First-principles data

HSE06 gives AlIn3P2AsSb (P1) (+2% uniaxial strain along [010]) a calculated band gap of 1.12 eV.

PBEsol gives cubic RuTaAs (F-43m, no. 216) (remark: without LO-TO splitting) a highest zone-center phonon of 248 cm-1.

PET-OMat-S (machine-learned potential) gives NiPdZn2As2 (P-4m2) (+0.75% uniaxial strain along [100]) (remark: without LO-TO splitting) a highest zone-center phonon of 216 cm-1.

PBEsol predicts that MgHg4STe4 (I-4m2) (-0.75% biaxial strain in the (001) plane) has a volume of 32.2 Å³/atom.